Simulation summary

DFT-HSE06 run on monoclinic BaSrTiSeS₃ [P2₁] (remark: doubtful: two programs disagree under PBEsol) finished: cell parameter along the b axis = 6.945 angstrom
DFT-r2SCAN run on trigonal Hg₃Mg₃S₅Te [P3m1] finished: lowest zone-centre optic mode frequency (negative when imaginary) = 10.59 cm^-1